Computed values

At the DFT-PBEsol level, IrTl4S4 (C2/m, #12) shows a θD^el of 122.9 K.